{"compound": "ordered TlAgTe0.5S0.5", "space_group": "P2_1/m", "system": "(100) slab", "method": "r²SCAN+rVV10", "surface energy [J/m2]": 0.36}
{"compound": "ordered Hf1.5Ti0.5NiPdGe2", "space_group": "Cmm2", "method": "r2SCAN", "bulk modulus [GPa]": 152}
{"compound": "CaAg5Cd", "space_group": "I-4m2", "method": "r2SCAN", "resistivity at 300 K of a square wire 8 nm wide in r2SCAN [μΩ cm]": 26.2}
{"compound": "NaAg3Ti2Se6", "space_group": "P31m", "method": "r²SCAN+rVV10", "formation energy [eV/atom]": -0.81}